Calculated properties

According to GGA-PBE, S on the P site (S$_{\mathrm{P}}$) in ordered SnAs$_{0.75}$P$_{0.25}$ in Pm-3m (1-in-4 replacement) has a density of electronic states g(E) within roughly 0.4 eV on either side of the Fermi level of 0.373 states/eV per atom. At the optB86b-vdW level, a neutral W-on-Mo antisite (W$_{\mathrm{Mo}}$) (next to 5 S and 1 Se) in ordered W$_{0.5}$Mo$_{0.5}$S$_{1.75}$Se$_{0.25}$ in Pm (supercell of 24 atoms) shows a theoretical width of the largest electronic gap close to E$_{F}$ of 0.769 eV and a theoretical HOMO-LUMO energy gap ΔE$_{HL}$ of 0.769 eV. At the SevenNet-l3i5 (machine-learned potential) level, ScV$_{2}$N$_{2}$Br in P-6m2 shows a mean atomic volume of 13.8 A^3/atom. At the r²SCAN level, a two-dimensional crystal of titanium tribromide (TiBr$_{3}$) in R-3 (layer count 1) (remark: doubtful: the cells may be in different spin or electronic states, so their differences needn't come from the stated change) shows a CBM depth below vacuum of 5.02 eV. At the PET-OMAD-S (machine-learned potential) level, NaLaAg$_{2}$Zn$_{2}$ in Cm shows an arithmetic mean of the Voigt and Reuss shear moduli of 16.24 GPa and a Hill-averaged Young's modulus of 44.24 GPa. At the r²SCAN level, Sc$_{2}$CSe in R3m shows a mean atomic volume of 21.2 A^3/atom. At the GGA-PBEsol level, the (010) SnSi$_{2}$Ge$_{3}$ surface in Imm2 (6.0 Å thick hydrogen-passivated film) shows a theoretical energy gap of 0.97 eV. At the GGA-PBE level, the (010) TiNbO$_{4}$ surface in Cmmm (slab thickness = 3.4 Å) shows an E$_{surf}$ of 0.92 J/m2. According to GGA-PBE, Zn on the Al site (Zn$_{\mathrm{Al}}$) in Ga$_{2}$AlPSb$_{2}$ in P3m1 (1-in-4 replacement) has a density of electronic states g(E) within roughly 0.4 eV on either side of the Fermi level of 0.133 states/eV per atom. At the LDA level, a two-dimensional crystal of beta-gallium telluride (4-layer stack) shows an ionization energy of 4.63 eV. Experiment gives GaTe (C2/m) an ionisation energy of 4.95 eV. According to PET-OMat-S+D3(BJ) (machine-learned potential), ordered AsSbSe$_{1.25}$S$_{0.25}$Te$_{1.5}$ in P-1 has a K$_{0}$ of 36 GPa. According to PBE+D3, a two-dimensional crystal of massicot (lead(II) oxide) (layer count 1) has an energy of cleavage of 0.33 J/m2.